Q: What does r2SCAN meta-GGA give for a (110)-oriented ScCu4Sn surface (F-43m) (top layer half a plane of Cu, then ScCu2Sn)?
A: The surface formation energy is 1.14 J/m2.

Task: estimate the r²SCAN+rVV10 result for the (100) surface of Zn3BeTe4 (P-43m) (ending in half a plane of Zn over 2 Te).
Answer: surface formation energy 0.63 J/m2